DFT results

When tetragonal barium gold copper germanide BaAuCuGe₂ [I-4m2] is calculated with PBEsol, the atomic volume is 20.8 Å3/atom.
When tetragonal Cd₂SiGeN₄ [I-4] is calculated with ωB97X, the excess enthalpy over a mechanical mixture of I-42d CdGeN₂ and I-42d CdSiN₂ is 3.402 meV atom⁻¹.
We ran PBEsol on hexagonal TiPdAl intermetallic [P-62m] and found that its atomic volume is 15.2 Å3/atom.
When rhombohedral RbMg₄P₂Bi [R-3m] is calculated with optB86b-vdW (remark: doubtful: it includes the strain energy of another functional's geometry), the heat of formation is -0.54 eV atom⁻¹.